At the r2SCAN level, PtAgSn6 in R-3 shows a formation energy of -0.01 eV/atom.
According to PBEsol, Ir2PtAl3 in P4/mmm has a formation energy of -0.91 eV/atom.
According to MS2, Cs3InF6 in Fm-3m (remark: doubtful: it includes the strain energy of another functional's geometry) has a formation energy of -2.73 eV/atom.
According to HSE06, Rb2Au6SnGe in R3m (remark: doubtful: it includes the strain energy of another functional's geometry) has a formation energy of -0.22 eV/atom.
At the rSCAN level, NiAlGe in F-43m (remark: doubtful: it includes the strain energy of another functional's geometry) shows a formation energy of -0.42 eV/atom.
At the PBEsol level, Y4AgAl3 in Pmm2 shows a formation energy of -0.38 eV/atom.
At the r2SCAN level, Ag3Sn2Sb in P4/mmm shows a formation energy of 0.18 eV/atom.
At the r²SCAN+rVV10 level, Hf2SeS in P-3m1 shows a formation energy of -1.44 eV/atom.
At the OFR2 level, Rh3Al in Pmmn (remark: doubtful: it includes the strain energy of another functional's geometry) shows a formation energy of -0.44 eV/atom.
At the r2SCAN level, Ti4FeCu3 in P4/mmm (remark: doubtful) shows a formation energy of -0.12 eV/atom.
At the LAK level, Sc3Ga3WO12 in R3 (remark: doubtful: it includes the strain energy of another functional's geometry) shows a formation energy of -2.86 eV/atom.
According to MACE-MPA-0 (machine-learned potential), PbSi4C in P3m1 (remark: doubtful: it includes the strain energy of another functional's geometry) has a formation energy of 0.28 eV/atom.
According to HSE06, Co2B in I4/mcm has a formation energy of -0.11 eV/atom.
At the PBEsol level, ReMoPAs3 in Cm shows a formation energy of -0.23 eV/atom.
At the PBEsol level, YZnIn in P-6m2 shows a formation energy of -0.48 eV/atom.
According to LDA, UAu2 in P6/mmm (remark: not the ground state) has a formation energy of -0.20 eV/atom.
According to HSE06, ZrWO4 in I41/amd (remark: doubtful: it includes the strain energy of another functional's geometry) has a formation energy of -2.39 eV/atom.
At the PET-OMAD-S (machine-learned potential) level, Cd2Hg4Se3S3 in P1 shows a formation energy of -0.32 eV/atom.
At the PBEsol level, Pd6AlSn in Amm2 shows a formation energy of -0.58 eV/atom.
According to r2SCAN, CsCN in Pmmn has a formation energy of -0.41 eV/atom. In the lab, CsCN (Pm-3m) shows a formation enthalpy of -27 kcal/mol (298 K).
At the PBEsol level, Ba2P2O7 in C2/m shows a formation energy of -2.80 eV/atom.
At the AM05 level, Au3In2 in Fddd (remark: doubtful: it includes the strain energy of another functional's geometry) shows a formation energy of -0.01 eV/atom.
At the r2SCAN level, Ni2PtMn in Pmmm (remark: doubtful) shows a formation energy of -0.20 eV/atom.
According to r2SCAN, Na2WBr6 in Fm-3m has a formation energy of -1.05 eV/atom.
According to r2SCAN, Bi2SO6 in Cmce has a formation energy of -0.99 eV/atom.
According to PBEsol, HfV3Pb2C2 in P3m1 has a formation energy of -0.34 eV/atom.
At the WC level, Sr3Mg2Ag2As4 in P-3m1 (remark: doubtful: it includes the strain energy of another functional's geometry) shows a formation energy of -0.94 eV/atom.
At the optB86b-vdW level, Ru2NiCu2Al5 in Cm (remark: doubtful: it includes the strain energy of another functional's geometry) shows a formation energy of -0.35 eV/atom.
At the PBEsol level, SnPbSi6C4Ge4 in Amm2 shows a formation energy of 0.35 eV/atom.
According to r²SCAN+D3(BJ), BiSbSe2Te in P3m1 has a formation energy of -0.31 eV/atom.
According to PET-OMat-S (machine-learned potential), AgCu8In3 in R3m has a formation energy of -0.01 eV/atom.
According to PBEsol, K4In4As3P in P1 has a formation energy of -0.40 eV/atom.